Computed values

| compound | space group | system | method | lowest zone-centre optic mode frequency (negative when imaginary) [cm^-1] |
|---|---|---|---|---|
| L10 FePt | P4/mmm, No. 123 | at p = 3 GPa | MEAM (force field) | 178.5 |